Hf₄C₂AsS (112̄0) surface (P6̄m2, hexagonal), 6.7 Å thick | GGA-PBEsol | surface energy per unit area: 2.47 J/m^2
CdAt2 (R-3m), sheet, 2 layers | HSE06+D3 | calculated direct band gap: 2.564 eV | direction-averaged hole mass mh (harmonic mean): 0.585 m0
Sr₈ZnAg (Cmmm, orthorhombic) | PET-OMat-S (machine-learned potential) | transverse sound velocity vt of the polycrystalline aggregate: 1.588 km s⁻¹ | Debye temperature derived from elastic moduli: 148.2 K
Cd₂HgS₂Se (010) surface (Imm2, orthorhombic), 6.3 Å thick | r²SCAN+D3(BJ) | surface energy per unit area: 0.50 J/m^2
Sc₄RuZnGa₂ (R3̄m, rhombohedral), Au(Ru), 1-in-4 replacement | optB88-vdW (remark: doubtful: it includes the strain energy of another functional's geometry) | substitution energy E_sub: -0.38 eV
MgB₂C₂ (Pnnm, orthorhombic) | r2SCAN meta-GGA | volume per atom: 9.2 Å³ per atom
Mg₃Cu₈Zn (Cm, monoclinic), neutral Zn(Cu) (site 2 of 6), 36-atom supercell, elemental reference states | r²SCAN+D3(BJ) (remark: doubtful: it includes the strain energy of another functional's geometry) | formation energy E_f: -0.28 eV
Ca₃S₅O (Imm2, orthorhombic) | MACE-MPA-0 (machine-learned potential) (remark: doubtful: the cell and its end members may not have kept one structure) | mixing enthalpy with respect to Immm CaO₂ and Immm CaS₂: -16.49 meV/atom
Zr₂TiSn₂Se₁₀ (C2/m, monoclinic) | HSE06+D3 | calculated direct band gap: 1.141 eV
Sc₅ZrIn₄ (101) surface (P4/mmm, tetragonal), 9.7 Å thick | MACE-MPA-0 (machine-learned potential) | surface energy per unit area: 1.22 J/m^2
InGa4AsSb4 (Cm), neutral Ga vacancy (site 2 of 4), 30-atom cell | r2SCAN meta-GGA (remark: doubtful) | net magnetic moment of the simulation cell (spin only): 0.429 μ_B | maximum site-projected spin moment: 0.048 μ_B
Ta₂W₂Se₇Te (Pm, monoclinic), Nb(Ta) (next to 5 Se and 1 Te), 1-in-4 replacement | r²SCAN+rVV10 | substitution energy E_sub: -0.27 eV
PtInF₆ (P1̄, triclinic) | GGA-PBEsol (remark: doubtful: the average over energy may be far from the value at the Fermi level itself, and can even change the other way) | density of states N(E) averaged over approximately EF ± 0.4 eV: 0.330 states/eV per atom
CdHgZn₂Te₃Se (Pm, monoclinic) | HSE06 hybrid DFT | calculated band-gap energy: 1.29 eV
Y₃Au₄Ga₂ (001) surface (C2/m, monoclinic), 7.7 Å thick | GGA-PBEsol | density of states N(E) averaged over approximately EF ± 0.2 eV: 0.748 states/eV per atom
Y3ScAl4 (P4/mmm), (110) surface, 12.4 Å film | mBEEF | density of states N(E) averaged over approximately EF ± 0.2 eV: 0.484 states/eV per atom